We ran r²SCAN+rVV10 on a shorted MIM capacitor with a wurtzite Al0.67Sc0.33N(0001) dielectric and Mo(110) electrodes (8 cation planes thick, ordered alloy with zigzag chains of the rarer cation, bcc Mo strained to fit the film, abrupt single-domain model, with Al in place of the metal of the electrode's first plane at its top interface, polarized away from the top interface, planes counted from the interface that the polarization points away from) (remark: not checked against measurements; an electrode reconstructed) and found that its mean cation Bader charge in cation plane 1 is 2.20 e, its mean cation Bader charge in cation plane 2 is 2.22 e, its mean cation Bader charge in cation plane 3 is 2.22 e, its mean cation Bader charge in cation plane 4 is 2.22 e, its mean cation Bader charge in cation plane 5 is 2.22 e and its mean cation Bader charge in cation plane 6 is 2.22 e. We ran ωB97X-D3(BJ) on the gas-phase reaction MoH2Cp2 + SiF(OH)(OSiH3)2 → MoH(OSiF(OSiH3)2)Cp2 + H2 (second reactant: a molecular model of a silanol beside a fluoride; surface modeled: silica) and found that its reaction entropy at 298 K and 1 bar is -91.7 J/(mol K) and its zero-point contribution to the reaction enthalpy is -13.6 kJ/mol. When Ta on Zr's site next to interstitial O in monoclinic ZrO2 [P21/c] (charge 0, spin 1/2, about C1 symmetry, nucleus: O with 3 Zr at 2.06 to 2.12 Å, 4.4 Å from the atom with the most spin) is calculated with r²SCAN on HSE06 geometries (remark: this charge is never the stable one; in a test radical the isotropic part was over 25% off the all-electron value), the isotropic ¹⁷O hyperfine coupling a is -6.90 MHz and the axial ¹⁷O hyperfine coupling b (A∥ = a + 2b) is -3.70 MHz. When an Ag dopant on a Mo site in 2H-molybdenum diselenide is calculated with DD-RSH-CAM (remark: a charge may not be stable), the zero phonon line (hole capture at charge -2) is 1.10 eV, the relaxation energy (hole capture at charge -2) is 0.10 eV, the mean phonon energy (hole capture at charge -2) is 21 meV, the lower bound on the Huang Rhys factor (hole capture at charge -2) is 4.7, the classical barrier to nonradiative capture (hole capture at charge -2) is 2.56 eV and the emission peak if radiative (hole capture at charge -2) is 1.00 eV. We ran HISS on a S–H defect pair (S(O)–H(i)) in low quartz (silica) (spin magnetic moments of 1 and 0 μB in charge states +2 and +1, respectively, metastable in charge state +1) (remark: the same atoms are lower as another defect; the pair isn't bound at some charges; such values missed their lab check) and found that its emission width at 0 K (electron capture at charge +2) is 0.62 eV. We ran PBEsol ΔSCF on r²SCAN+rVV10 geometries on an N atom (in C2H6N; bonded to 2 C, and to Hf of the surface; N-C 1.47 Å, N-surface Hf 2.14 Å) of the adsorbed product of the step Hf(NMe2)3* → Hf(NMe2)2* + NMe2* (earlier: Hf(NMe2)4 dissociates at its bond to NMe2) on clean monoclinic HfO2(-111) surface (coverage 0.76 × 10¹⁴ cm⁻²) (remark: its lab check passed, but had no case like this; the product may have lower forms) and found that its core-level N 1s binding energy (from the vacuum level of the adsorbate-free surface, calibrated to one measured line) is 403.16 eV. When a B–vacancy defect pair (B(Al)–V(N)) in aluminum nitride (charge +2, Cs symmetry, local vibrational mode: the highest of 2) is calculated with PBEsol at r²SCAN's lattice, the harmonic wavenumber is 977 cm-1. We ran PBEsol on HSE06 geometries on a Mn dopant on a B site in c-boron nitride (charge +1, spin 1/2, about D2d symmetry, nucleus: Mn with 4 N at 1.75 Å, part of the defect and with the most spin) (remark: not checked against measurements; not a gapped ground state in this method) and found that its quadrupole coupling eQVzz/h of ⁵⁵Mn is 45.4 MHz. We ran ωB97M-V//ωB97X-D3(BJ) on the gas-phase dissociation Ti(GeH3)(NMe2)3⁻ → Ti(NMe2)3 + GeH3⁻ (remark: not checked against measurements) and found that its dissociation energy at 0 K is 1.75 eV. We ran r²SCAN+rVV10 with HSE06 band edges on a Li interstitial defect in cadmium telluride (using elemental reference phases for the atomic chemical potentials) (remark: a lower state may be missing; not checked against measurements) and found that its formation energy with Fermi level in mid gap is -1.21 eV and its most stable charge with Fermi level in mid gap is 1 e. When the reaction Te-O + NH3 → Te-NH2 + H-O of one molecule with one Te-O bond in a-TeO2 (mean from a sample of 3 typical bonds) is calculated with rev-vdW-DF2 on r²SCAN+rVV10 geometries (remark: the same calculation in r2SCAN+rVV10 missed its lab check on reaction energies; a learned potential made the glass; many such bonds gave no path; at some sites the attacked bond doesn't fully break; at some sites the search may have missed a lower form), the reaction energy (from the free gas and the empty glass, negative if favourable) is 1.02 eV. We ran r²SCAN+rVV10//rev-vdW-DF2 on the step HCOOH* → CHOH* + O* on COD-precovered Ru(0001) (1.3 COD/nm²) (1.59 nm² cell, cod: 1,5-cyclooctadiene) (remark: the same calculation in rev-vdW-DF2 missed its lab check on clean surfaces' barriers; the clean surface's cell may differ in width) and found that its energy of the transition state less that on the clean surface, both relative to the gas is 0.22 eV. We ran PBEsol on r²SCAN geometries on Ir solute in molybdenum mononitride [#62] (element-rich limits at μi = μi(pure element) or where a vacancy formation energy reaches zero, other compounds neglected) (remark: the same calculation in r2SCAN missed its lab check; the perfect host can distort, which makes this less sure; this route is in doubt) and found that its equilibrium activation energy of diffusion by Mo vacancies, from its most stable site (Mo-rich) is 3.73 eV and its equilibrium activation energy of diffusion by Mo vacancies, from its most stable site (N-rich) is 2.66 eV. When the reaction PH2* + H* → PH* + H2(g) (elimination from an adsorbed fragment; the group's H leaves with the other site's H) at two bonded surface atoms (Ge-PH2 and Ge-H) on otherwise hydrogen-covered (110) surface of silicon (A_cell = 1.25 nm²) is calculated with r²SCAN+rVV10 (remark: not checked against measurements; the path's product lies well above the lowest), the reverse barrier (from the adsorbed products) is 0.06 eV. When a Ga–Ga defect pair (Ga(Hf)–Ga(Hf)) in ordered Hf0.5Zr0.5O2 [#7] (-2 charge state, polar o-phase, Hf and Zr ordered on alternate (001) planes) is calculated with r²SCAN (remark: such values missed their lab check, which had only other elements), the initial-state Zr 3d binding-energy shift from the perfect crystal (one atom 3.3 Å from the defect's centre) is -0.59 eV, the initial-state Hf 4f binding-energy shift from the perfect crystal (one atom 4.3 Å from the defect's centre) is -0.53 eV and the initial-state Zr 3d binding-energy shift from the perfect crystal (one atom 5.3 Å from the defect's centre) is -0.49 eV. We ran HSE on H_i near the interface of Al0.25Ga0.75As grown pseudomorphically on GaAs(001) (site 5.7 Å into the GaAs layer from interface 1, +1 charge state bonded to 1 As + 1 Ga, -1 charge state bonded to 1 Ga) (remark: one site in one model; shallow levels aren't counted; its depth differs with its charge) and found that its stable charge with the Fermi level at the VBM of GaAs is 1 e and its stable charge with the Fermi level at the CBM of GaAs is -1 e. We ran r²SCAN+rVV10 on Ta_2 on clean C54 TiSi2(001) (energetically lowest form found, including reactive binding to the surface) (remark: may include a change of the surface itself; it reacts with the surface, and a lower structure may well be missing; the thin slab distorts; the surface is metastable, as it has a lower form) and found that its shortest Ta-Ta distance within the cluster is 2.94 Å, its shortest distance to a surface Si atom is 2.57 Å, its net Bader charge on the cluster is 1.17 e, its net Hirshfeld spin moment on the cluster is 0.0 μB and its adhesion energy against the free cluster frozen in this shape (positive if bound) is 15.11 eV. We ran r²SCAN+rVV10//rev-vdW-DF2 on MoOCl4* + B* → MoOCl3* + BCl* on Mo(321) (16.2 B/nm² precoverage) (slab cell with a surface area of 1.11 nm²) (remark: the same calculation in rev-vdW-DF2 missed its lab check on clean surfaces' barriers; it may split as it lands; the surface itself rearranges; the search may have missed a lower arrangement of the layer) and found that its activation barrier from the separately adsorbed reactants is 1.34 eV. When CH3OH(ads) → CH2OH(ads) + H(ads) on RuAl(110) with mixed Al/Ru termination is calculated with RPBE//rev-vdW-DF2, the activation barrier from the adsorbed reactant is 0.85 eV and the energy of the transition state relative to the gas-phase reactant is 0.69 eV. We ran HSE on a Sr dopant on a Sc site in ordered Sc0.125Al0.875N [#8] (ordered alloy) (remark: the host's gap may be too narrow; not checked against measurements) and found that its transition level above valence band (0/-1) is 1.64 eV and its transition level below conduction band (0/-1) is 3.71 eV. We ran HSE on an N vacancy near the interface of Si3N4 on the polar faces of GaN (0.8 Å into the GaN from interface 2, the N face, (000-1), of GaN against Si3N4, at a site bonded to 3 Ga + 1 Si, Fermi level at the VBM of GaN, against N2 molecules) (remark: one site in one model; not checked against measurements) and found that its formation energy (charge +1) is 1.62 eV and its formation energy (charge 0) is 4.32 eV. When the reaction MoCp2* + H* → Mo(Cp)* + CpH* on Mo/N-terminated β-Mo2N(001) is calculated with RPBE//rev-vdW-DF2 (remark: an adsorbate's ring lies on the surface, and has nearly left its metal; a lower path, on which other bonds change too, may exist; only an estimate, as no saddle converged), the activation barrier from the separately adsorbed reactants is 2.32 eV. When an In atom (bonded to 4 O at 2.02 to 2.15 Å; 2.9 Å from the defect's centre; 2.5 Å into the amorphous InGa3Zn2O8 from the interface) at an O vacancy with added N (charge +4; spin moment 1 μB; at the interface) in a stack of amorphous HfO2 on amorphous InGa3Zn2O8 is calculated with HSE06 ΔSCF (remark: atoms' shifts narrowly missed their lab check; one small model of the interface; the mean of any spin-split line; includes a wider rearrangement of the stack; atoms move off their sites), the core-level In 3d binding-energy shift (relative to the mean line inside the amorphous InGa3Zn2O8 without the defect) is 0.74 eV. When an Al atom (in AlCl; bonded to Cl, and to 3 O of the surface) of the adsorbed product of the step O-H* + O-AlMeCl* → (O)2AlCl* + CH4 (earlier: AlMe2Cl monomer binds at O-H and loses Me as CH4) on am-Ta2O5 with a surface OH concentration of 4.7 per nm² (coverage 0.79 × 10¹⁴ cm⁻²) is calculated with PBEsol ΔSCF on r²SCAN+rVV10 geometries (remark: its lab check passed, but had no case like this; one small patch, and a learned potential made the glass; the surface is metastable, as it has a lower form; its calibration, in a metal, may not carry over; the product may have lower forms), the core-level Al 2p3/2 binding energy (from the vacuum level of the adsorbate-free surface, calibrated to one measured line) is 79.02 eV. We ran harmonic transition-state theory on rev-vdW-DF2 on the reaction Ni(CO)* → Ni* + CO* on Ni/Si-terminated NiSi(010) (axes b < a < c) (remark: this method missed its lab check on barriers; the surface itself rearranges; no saddle was found on the path) and found that its log10 of the forward rate constant in s⁻¹ (200 °C) is 7.9, its log10 of the forward rate constant in s⁻¹ (300 °C) is 8.9, its log10 of the forward rate constant in s⁻¹ (400 °C) is 9.6 and its log10 of the backward rate constant in s⁻¹ (300 °C, per site at unit coverages) is 13.0. When a Ga atom (with a share of the trapped electrons; neighbours O at 1.88, 1.89 and 1.96 Å; nearest metal Ga at 2.41 Å; 2.7 Å from the defect) at interstitial H (charge -1; as a hydroxyl; nearest metals Ga at 2.3 Å, Ga at 2.5 Å, Ga at 2.6 Å, Ga at 2.7 Å and Ga at 2.7 Å) in amorphous oxide of In and Ga in the atomic ratio 1:5 is calculated with LAK ΔSCF on r²SCAN geometries (remark: not checked against measurements; a learned potential made the glass; metals trap two of the electrons, and in HSE06 such forms are almost never as stable as charge +1; includes a lasting rearrangement of the glass; without the cell's charged background, about 0.2 eV higher per unit of positive charge), the core-level Ga 2p binding-energy shift (relative to its element's mean in the defect-free film) is -0.80 eV. When isolated Rh(ads) at step B (triangular microfacet) of Hf(0001) is calculated with r²SCAN+rVV10 (remark: this method missed its lab check on barriers; the program warned about an electronic state; the slab's magnetism may be an artefact), the hopping barrier on the upper terrace is 0.258 eV, the barrier for descending the step by a hop, from its upper edge is 1.691 eV, the Ehrlich-Schwoebel barrier by a hop (descent saddle less terrace saddle) is 1.273 eV, the barrier for descending the step by exchange, from its upper edge is 0.601 eV and the Ehrlich-Schwoebel barrier by exchange (descent saddle less terrace saddle) is 0.183 eV. When a single Au adatom on W(211) is calculated with RPBE (remark: the same calculation in r2SCAN+rVV10 missed its lab check on barriers), the hopping diffusion barrier in the easiest direction is 0.253 eV and the hopping diffusion barrier in the second easiest direction is 0.253 eV. When the reaction CH3OH* → CH3* + OH* on Ir(100) is calculated with rev-vdW-DF2, the C-O distance in the transition state (breaking bond) is 2.18 Å, the magnitude of the transition state's imaginary frequency (rigid slab) is 464 cm-1, the net Bader charge on the adsorbate in the transition state is -0.16 e and the zero-point correction to the forward barrier is -0.15 eV. When a Si atom (bonded to 3 C at 1.90 to 1.96 Å and 1 Si at 2.49 Å; 1.9 Å from the defect's centre; 6.4 Å into the 4H-SiC from the interface at the C face (000-1) of 4H-SiC) at a C vacancy (charge -2; 6.4 Å into the 4H-SiC from the interface at the Si face (0001) of 4H-SiC) in a stack of SiO2 on the {0001} faces of 4H-SiC is calculated with r²SCAN ΔSCF on HSE06 geometries (remark: atoms' shifts narrowly missed their lab check; one small model of the interface; the frozen core made Si's shifts 12% too large in test molecules), the core-level Si 2p binding-energy shift (relative to the mean line inside the 4H-SiC without the defect) is -1.76 eV. We ran TASK on r²SCAN+rVV10 geometries on 2H-MoTe2 (space group P63/mmc) with Tc replacing 4.17% of the Mo atoms (5.4×10²⁰ cm⁻³) (bulk layered host, neutral dopants in periodic supercell geometry, lattice held at undoped r2SCAN+rVV10 values, site sym. mm2, w/o SOC) (remark: not checked against measurements; another form is close in energy, and other methods may prefer it; one dopant per cell can't show mixed charge states) and found that its number of free carriers per dopant in the host's bands is 0.00. When migration of the Pd interstitial in tantalum [#229] is calculated with RPBE on r²SCAN geometries (remark: the same calculation in r2SCAN missed its lab check), the energy of the highest saddle above the substitutional guest is 4.14 eV.